Computed values

cleavage of one H atom from adsorbed C₂H₅ to form CH₃CH* and H* on the Sc/Si termination of ScSi(010) (axes chosen so that c < a < b); r2SCAN+rVV10//rev-vdW-DF2 (remark: not checked against measurements); ΔrE for separately adsorbed species: 0.98 eV
substitutional Mn on the Zr site in freestanding 1T-ZrSe₂ monolayer; HSE (remark: such sites, shapes and spins missed their lab check); net spin magnetic moment (q = -2): 5 μ_B; nearest-neighbor distance of the Mn atom (to Se) in the -2 charge state: 2.75 angstrom; atomic charge of Mn by Bader partitioning, total charge -2: 1.19 e
interstitial H in amorphous Ga-Zn-O with an Ga/Zn atomic ratio of 1/1, 162-atom model no. 4, EF = E_CBM, chemical potential from ½H₂; HSE (remark: a learned potential made the glass; not checked against measurements); site-minimum formation energy, charge +1: -0.37 eV; minimum formation energy across sites in the -1 charge state, excluding non-hydride configurations at -1: 0.13 eV
gas-phase protolysis Ti(N(CH3)2)4 + NH3 → Ti(N(CH3)2)3(NH2) + HN(CH3)2; ωB97M-V//ωB97X-D3(BJ) (remark: this method missed its lab check on transition metals' reaction enthalpies); ΔH of reaction at 298 K: 10.5 kJ mol⁻¹; ΔrG(100 °C, 1 bar): -4.2 kJ mol⁻¹; ΔrG(200 °C, 1 bar): -8.9 kJ mol⁻¹; ΔrG(300 °C, 1 bar): -13.8 kJ mol⁻¹; ΔrG(400 °C, 1 bar): -18.8 kJ mol⁻¹
rock-salt MgO with 4 Ba for Mg in 16 formula units, one quasi-random cell, stress-free, space group P1, pseudocubic axes a ≤ b ≤ c; GGA-PBEsol (remark: the same calculation in PBEsol on the r2SCAN+rVV10 structure missed its lab check; the rock-salt cell is probably only metastable; the rock-salt cell is partly reconstructed); a-axis high-frequency permittivity ε∞: 3.74; high-frequency relative permittivity ε∞ in the b direction: 3.84; ε^∞_cc: 3.73
hexagonal ZrBaSe₃ [P6₃/mmc, No. 194], relaxed using the r2SCAN functional; r²SCAN (remark: without dispersion, so weakly bound layers or chains may lie too far apart; its Fermi surface is small, so slight doping could change this greatly; it has a gap, or nearly one, in some functional, so may be no metal); vF (Fermi-surface average): 2.62 ×10⁵ m/s
amorphous Si₂N₂O network, reaction Si-O + NH3 → Si-NH2 + H-O of one molecule with one Si-O bond, one bond chosen as representative, 1.61 Å long, coordination 1 O + 3 N at the attacked Si and 2 Si at the leaving O, angle at that O 163°; PBE0-D3(BJ) on r2SCAN+rVV10 geometries (remark: the same calculation in r2SCAN+rVV10 missed its lab check on reaction energies; a learned potential made the glass; other bonds change too); overall reaction energy from the free gas molecule and guest-free glass to the product (negative if downhill): 0.96 eV
gaseous tert-butylamine (tBuNH2), C atom (bonded to 3 H and C; one of 3 alike), isolated molecule; PBEsol ΔSCF on r2SCAN+rVV10 geometries; C 1s CEBE (vs. vacuum, calibrated to one measured line): 290.37 eV; ΔBE(C 1s) vs. gas-phase CH₄ (reference C bonded to 4 H): -0.47 eV
an O vacancy with added NH near the interface of amorphous Al2O3 on bixbyite In2O3(001), 0.0 Å into the bixbyite In2O3 from interface 1; HSE (remark: one site in one model; the glass itself may hold the carrier; this method missed its lab check); +2/0 transition level above the VBM of bixbyite In₂O₃: 0.79 eV
shorted ferroelectric capacitor with P4mm BaTiO₃(001) meeting the terminal Rh plane of RhAl(001) at both interfaces, 16 cation planes thick, ending in TiO2 below and BaO above, CsCl-type RhAl strained to fit the film, abrupt single-domain model, polarized toward the top interface, planes counted from the interface that the polarization points away from; r2SCAN+rVV10 (remark: not checked against measurements; the electrode is strained by up to 5.7%); plane-resolved DOS at E = EF in cation plane no. 13: 0.0010 per eV per cation; plane-resolved DOS at E = EF in cation plane no. 14: 0.00049 per eV per cation; plane-resolved DOS at E = EF in cation plane no. 15: 0.017 per eV per cation; plane-resolved DOS at E = EF in cation plane no. 16: 0.054 per eV per cation
4H-SiC(0001), with one H on each top Si atom, after adsorbing 3.1 HF per nm², surface area of 0.98 nm² per cell; r2SCAN+rVV10 (remark: a rebuilt layer, which a real surface needn't reach; on the hexagonally stacked one of this polytype's two terraces); pre-modification mean Bader charge, lifted surface C bonded to 2 added H: -2.89 e; average Bader charge after modification on lifted surface C bonded to 2 added H: -0.75 e; mean bond length before surface treatment for the retained back bonds to silicon of a lifted surface carbon atom binding 2 added H: 1.879 angstrom; mean d(C–Si) of intact back bonds after modification (lifted surface C bearing 2 added H): 1.871 angstrom
hybrid organosilica glass (SiCOH) with CH₂ substituted for one in four bridging oxygens (simulation cell Si₃₂C₁₆O₄₈H₃₂), reaction Si-C + HF → Si-F + H-C of one molecule with one Si-C bond, one bond chosen as representative, 1.86 Å long, coordination 2 O + 2 C at the attacked Si and 2 H + 2 Si at the leaving C, angles to the bond at that C 107°, 110°, 115°; PBE0-D3(BJ) on r2SCAN+rVV10 geometries (remark: not checked against measurements; the glass is a bond-switching model); ΔE(free molecule + empty glass → pre-reaction complex): -0.45 eV
H₂SO₄-aided reaction of Si(NHSiH₃)₂(OH)-NHSiH₃ (SiN cluster model) with liquid water to break the Si-N bond, with 3 extra water molecules treated explicitly, 1 mol L⁻¹ preassembled etchant, via an associative pathway; ωB97M-V/SMD//B3LYP-D4 (remark: this method missed its lab check); ΔE_elec of the reactant complex vs. separated reactants: -50.2 kJ mol⁻¹; electronic energy of transition state 1 (silicon–oxygen bond formation) referenced to the infinitely separated reactants: -30.9 kJ mol⁻¹; electronic energy of formation of the first intermediate (adduct) from the isolated reactants: -53.9 kJ mol⁻¹; TS2 electronic energy (H transfer, vs. free reactants): -34.6 kJ mol⁻¹; E_elec rel. to isolated reactants (2nd intermediate, adduct): -52.1 kJ mol⁻¹; electronic energy of the third transition state (2 hydrogen transfers) with respect to the isolated reactants: -46.4 kJ mol⁻¹
the gas-phase oxidative addition Ru(tmm)(CO)2 + HI → RuH(tmm)I(CO)2, tmm: trimethylenemethane; transition-state theory with Eckart tunneling on PBE0-D3(BJ)//ωB97X-D3(BJ) (remark: the same calculation in ωB97M-V missed its lab check on rates; in ωB97M-V at 300 °C it's limited by the product's own Gibbs energy, so only an upper bound; a species has a lower, rearranged form; needs a change of spin, so may be far slower; overstated, as the saddle lies below the reactants; may be far slower at low pressure; a species is a high-lying triplet, not what would really form); log10(k∞/cm³ molecule⁻¹ s⁻¹) at 100 °C on the singlet surface: -16.0; log10(k∞/cm³ molecule⁻¹ s⁻¹) at 200 °C on the singlet surface: -15.1; log10(k∞/cm³ molecule⁻¹ s⁻¹) at 300 °C on the singlet surface: -14.5; log10(k∞/cm³ molecule⁻¹ s⁻¹) at 400 °C on the singlet surface: -14.0
CH₂NH(ads) → CH₂N(ads) + H(ads) on RhAl(110) with mixed Al/Rh termination; r2SCAN+rVV10//rev-vdW-DF2 (remark: the same calculation in rev-vdW-DF2 missed its lab check); activation barrier relative to the adsorbed reactant: 0.83 eV; ETS − E(gas-phase reactant): -0.70 eV
elementary step HI* + O* → OH* + I* on tetragonal MoSi₂(112) with Si termination; harmonic transition-state theory on RPBE//rev-vdW-DF2 (remark: the surface itself rearranges); log10 of the site-normalized forward rate constant in s⁻¹ at unit coverages, 200 °C: 11.6; log10 of the site-normalized forward rate constant in s⁻¹ at unit coverages, 300 °C: 11.6; log10 of the site-normalized forward rate constant in s⁻¹ at unit coverages, 400 °C: 11.6; common logarithm of the rate constant of the back reaction in s⁻¹ per site, at 300 °C and unit coverages: -4.6
GaN in the flat-layer P6_3/mmc-type hexagonal structure (planarity imposed), with Li on 8.33% and Nb on 8.33% of cation sites, zero pressure, one Ga₄₀Li₄Nb₄N₄₈ SQS; r2SCAN+rVV10 (remark: not checked against measurements); lattice parameter a: 3.330 angstrom; cell parameter c: 4.670 angstrom
rutile-phase TiO₂, (111) film strained to take up 25% of its lattice mismatch with IrO₂, single-domain C2/m phase, ideal rutile frame with a ≤ b, at 0 K and constant strain; r2SCAN+rVV10 with PBEsol's Born charges and ε∞ (remark: this method missed its lab check; its symmetry isn't settled; undoped rutile TiO2 comes out much too soft); average static dielectric constant: 292; zero-frequency dielectric constant for E ⊥ film plane: 321; static dielectric constant along a: 230; b-axis static dielectric constant: 230; static dielectric constant along c: 416
alpha-cristobalite SiO₂ (101) surface, single silanol coverage 4.9 /nm², reaction O-Mo(NtBu)2(NMe2)* + H → O-Mo(NtBu)2* + HNMe2 (ligand's removal by a hydrogen atom; following O-H* + Mo(NtBu)2(NMe2)2 → O-Mo(NtBu)2(NMe2)* + HNMe2; the grafted Mo is bonded to one O of the surface), A = 1.63 nm² per surface cell; ωB97M-V//r2SCAN+rVV10 (remark: not checked against measurements); TS energy vs. separated reactants: -0.59 eV; backward barrier from the adsorbed products: 1.88 eV; energetic span of the reaction path, desorption included (largest rise from any state to a later one): 1.51 eV
second transition state in the aqueous cleavage of the Si-Si bond of SiH2(OH)-Si(SiH3)3 (a cluster model of silicon) by HF2⁻, 3 further explicit waters, etchant at 1 mol/L, associative path; at this point: Si-Si breaks; B3LYP-D4/C-PCM; Si–Si distance to the leaving group: 2.991 angstrom; magnitude of the imaginary wavenumber: 34 cm-1
first transition state in the aqueous cleavage of the Si-C bond of SiF3-CH3 (a cluster model of a low-k organosilicate) by HF with H3O⁺, 3 further explicit waters, etchant at 1 mol/L, its parts already together, associative path; at this point: Si-F forms; B3LYP-D4/C-PCM; Si(central)–C(leaving) bond length: 1.837 angstrom; magnitude of the imaginary wavenumber: 156 cm-1; forming Si–F bond distance: 2.178 angstrom; angle of the bond being formed to the leaving-group bond: 83 °
amorphous Si₃N₄ film surface with NH₂ and NH site densities of 4.3 and 4.3 nm⁻², respectively, tricarbonyl(trimethylenemethane)ruthenium adsorbed on a full inhibitor layer of butylamine (bound by BuNH2 → C4H11N*; 1.7 per nm²), A = 1.16 nm² per cell; transition-state theory on optB88-vdW//r2SCAN+rVV10 (remark: not checked against measurements; one patch of a glass that a learned potential made; the reference layer relaxed to a lower form; the slab has a lower form; with estimated vibrations); Arrhenius E_des for intact molecular desorption at 250 °C: 0.87 eV; decadic logarithm of the molecular desorption rate constant in s⁻¹ at 150 °C: 7.2; decadic logarithm of the molecular desorption rate constant in s⁻¹ at 250 °C: 9.2; decadic logarithm of the molecular desorption rate constant in s⁻¹ at 350 °C: 10.5
P + Lu system (two neutral atoms in free space), minimum-energy electronic state among those found; scalar-relativistic r2SCAN; HOMO eigenvalue at an interatomic distance of 0.6 Å: -4.87 eV; HOMO eigenvalue at an interatomic distance of 0.7 Å: -4.30 eV; HOMO eigenvalue at an interatomic distance of 0.8 Å: -4.44 eV; HOMO eigenvalue at an interatomic distance of 0.9 Å: -3.36 eV; HOMO eigenvalue at an interatomic distance of 1 Å: -3.88 eV; HOMO eigenvalue at an interatomic distance of 1.1 Å: -3.69 eV
gas-phase dissociation GaMe(NMe2)2 → Ga(NMe2)2 + CH3; ωB97M-V//ωB97X-D3(BJ) (remark: not checked against measurements); bond dissociation energy at 0 K: 3.31 eV